## Si3CGe2(11-20) slab (P3m1, no. 156), 3.6 Å film
GGA-PBEsol results
specific surface energy: 0.59 J m-2

## zinc-blende AlP (F-43m), (110) surface, 7.8 Å film
GGA-PBE results
E_vac − E_CBM: 4.32 eV

## cubic double perovskite Ba2CaMoO6(110) slab, 12.0 Å film
vdW-DF results
E_vac − E_CBM: 2.79 eV

## TiNbN2(11-20) slab (P-6m2, no. 187), 4.4 Å film
GGA-PBE results
density of electronic states g(E) within roughly 0.2 eV on either side of the Fermi level: 0.620 states/eV per atom

## gamma-germanium nitride, sulfur substitutional on nitrogen, 1 in 16
GGA-PBEsol results
cell parameter a: 8.366 angstrom
mean distance between the dopant and its 4 nearest neighbours: 2.316 angstrom
volume change per atom: 4.934 %

## carbon (C) (Fd-3m, no. 227), (110) slab, 8.8 Å film, hydrogen-capped
PBE0@PBE results
calculated direct gap E_g,dir: 3.495 eV
observed: bulk C (diamond, Fd-3m): smallest direct gap 7.4 eV (298 K)

## Ru2CoNiAl4 (Cmmm, no. 65), iridium substitutional on ruthenium, 12.5% Ir
r²SCAN results
cell parameter a: 5.908 angstrom
lattice parameter b: 11.46 angstrom
c: 2.949 angstrom
mean distance between the dopant and its 14 nearest neighbours: 2.709 angstrom
volume change per atom: 0.095 %

## CuInP2Se6 (P-31c), sheet, 2 layers
PBE+D3(BJ) results
ionization energy: 5.63 eV

## ordered W0.5Mo0.5O2 (Cm, no. 8), sheet, 1 layer
PBEsol+U results
E_vac − E_CBM: 5.61 eV

## Ta2CuAl (Pmmm), (110) surface, 7.0 Å film
GGA-PBE results
specific surface energy: 2.07 J m-2

## SnGe2SiO8 (Cmm2, no. 35), neutral oxygen vacancy defect (next to 1 Ge, 1 O, 1 Si and 1 Sn), 24-atom cell, from the pure elements
GGA-PBE results
E_form: 3.53 eV

## NaHfGa8(010) slab (C2/m, no. 12), 9.0 Å film
GGA-PBE results
density of electronic states g(E) within roughly 0.2 eV on either side of the Fermi level: 0.376 states/eV per atom